threefold-coordinated Si with two C and one N neighbours and an unpaired dangling bond, near the nitrided SiO$_{2}$/4H-SiC(11$\bar{2}$0) interface, 0.6 Å into the 4H-SiC from interface 1, total charge 0, reaction: Si• + HCl → Si-Cl + H | LC-ωPBE (remark: one path at one site in one model; the start is hardly a minimum; the reactants have a lower arrangement; the products have a lower arrangement; not checked against measurements) | E$_{FS}$ − E$_{IS}$ -0.42 eV
amorphous In-Ga-Zn-O (In:Ga:Zn = 3:1:2), O atom (bonded to 2 In and 2 Ga at 1.88 to 2.58 Å), sample 7, generated by quenching, no defect introduced | r2SCAN with semicore states (remark: such values missed their lab check; a learned potential made the glass) | ¹⁷O quadrupolar coupling constant C_Q 3.68 MHz
an isolated pair of neutral Mg and Mn atoms, lowest electronic state found, head-on collision, by centre-of-mass energy | scalar-relativistic ωB97M-V (remark: not checked against measurements) | closest-approach distance at 1000 eV 0.4245 angstrom | closest-approach distance at 3000 eV 0.2771 angstrom
zincblende GaN with 41.7% In cation substitution, fully relaxed Ga$_{28}$In$_{20}$N$_{48}$ supercell, one special quasi-random structure | r2SCAN+rVV10 | Bader charge of Ga (average) 1.64 e | Bader charge of In (average) 1.54 e | Bader charge of N (average) -1.60 e